DFT results

TaNb2N3 (P-62m, No. 189) / r²SCAN / volume 10.9 Å³ per atom
AlHfN2F (P-6m2, No. 187), (11-20) surface, 11.6 Å thick / optB88-vdW / ionization potential 4.27 eV
SiO2 (R32), C substituting for Si, 1 in 9 / HSE06@PBE / theoretical widest gap near the Fermi level 7.275 eV / theoretical gap between filled and empty levels 7.275 eV [measured: undoped SiO2 (amorphous, fused silica): band gap 9.0 eV (298 K)]
CoPd2Ni3 (Amm2, No. 38), (010) surface, 3.7 Å thick / GGA-PBE / mean distance to the nearest neighbour 2.389 Å / distance between the film's outermost nuclei 2.079 Å / shortest distance between two atoms 2.291 Å
chalcopyrite silver aluminium sulfide, (110) surface, 9.9 Å thick / PW91 / electron affinity 4.09 eV
ordered Ge0.5Si0.5O2 (Cmmm, No. 65), (010) surface, 12.3 Å thick / GGA-PBE / electron affinity 5.97 eV
Nb2Cr2CN (P4mm), (110) surface, 4.3 Å film / SevenNet-0 (machine-learned potential) / surface energy 1.82 J/m²
ordered Ge0.5SiSn0.5C (P3m1, No. 156), phosphorus substitutional on carbon (PC) (next to 4 Si), 1 of 8 replaced / LDA / density of states within about 0.4 eV of the Fermi level 0.126 states/eV per atom
RuIr (R-3m, No. 166), (11-20) surface, 6.7 Å thick / GGA-PBE / theoretical band gap 0.00 eV
CoRuSi4 (P4/mmm, No. 123) / MACE-MPA-0 (machine-learned potential) (remark: doubtful: the cell and its end members may not have kept one structure) / energy of mixing from CoSi2 and RuSi2 in the Fm-3m structure -4.335 meV/atom
Ta2V (I4/mmm, No. 139), neutral tantalum vacancy (Vac_Ta), 27-site supercell / GGA-PBEsol / density of states within about 0.4 eV of the Fermi level 1.377 states/eV per atom
ordered Cs0.25K0.75 (P4/mmm, No. 123), (110) surface, 15.1 Å thick / PBE+D3(BJ) / work function 2.28 eV
rutile GeO2 (P42/mnm), neutral Ge vacancy, 24-atom cell / LDA (remark: doubtful: the moment doesn't fit the electron count, so bands are partly filled on this k-mesh) / net spin moment of the cell 3.612 μB / largest spin moment on one atom 0.480 μB
HfZr2GeO8 (Pm), Ga substituting for Zr (site 1 of 2), 1 in 4 / GGA-PBEsol / substitution energy 7.05 eV
VNbO4 (I-4m2, No. 119), (100) surface, 7.7 Å thick / GGA-PBEsol / net moment 0.32 μB per atom
PdAl2 (Fm-3m, No. 225) / GGA-PBEsol / energy of formation -0.61 eV per atom
Sn3S4Se2 (C2/m, No. 12), ultrathin sheet, N = 2 layers / PBE0@PBE / electron affinity 4.72 eV
MoRu3 (P63/mmc), (0001) surface, 4.3 Å film / GGA-PBEsol / density of states within about 0.2 eV of the Fermi level 1.132 states/eV per atom
Tl2VCS (P-6m2, No. 187) / GGA-PBEsol / density of states within about 0.4 eV of the Fermi level 0.501 states/eV per atom / spin polarisation near the Fermi level 47.30 % / largest spin moment on one atom 0.709 μB
SrPd2As2 (I4/mmm), neutral As vacancy, 25-atom cell / GGA-PBEsol / density of states within about 0.4 eV of the Fermi level 0.457 states/eV per atom
tantala (Pbam, No. 55), neutral oxygen vacancy (VO) (site 2 of 3), supercell of 28 atoms, under oxygen-rich conditions / SevenNet-l3i5 (machine-learned potential) / defect formation energy 5.91 eV
zirconium ditelluride (P-3m1, No. 164) / PBE+D3(BJ) / density of states within about 0.2 eV of the Fermi level 0.336 states/eV per atom / mean Fermi velocity 5.392 10⁵ m/s
cristobalite-type BPO4 (I-4), Sn substituting for P, 1 in 5 / GGA-PBE / net spin moment of the cell 1 μB / largest spin moment on one atom 0.137 μB
ferroelectric LN (R3c, No. 161), (11-20) surface, 5.1 Å thick / GGA-PBE / ionization potential 6.33 eV